Simulation summary

Task: estimate the HSE06 result for the high-temperature La2WO6 (010) surface (8.8 Å thick film).
Answer: surface energy 0.60 J/m²

Task: estimate the MS0 result for the PtPdIn (010) surface (C2/m) (8.2 Å thick film) (remark: doubtful: it includes the strain energy of another functional's geometry).
Answer: surface energy 1.50 J/m²

Q: What does MACE-MPA-0 (machine-learned potential) give for the (100) surface of Ti5ZnGa2 (I4/mmm) (6.0 Å film)?
A: The surface energy is 1.63 J/m².

Q: What does MS1 give for the (11-20) surface of ScSnO2 (R-3m) (9.6 Å film) (remark: doubtful: it includes the strain energy of another functional's geometry)?
A: The surface energy is 1.17 J/m².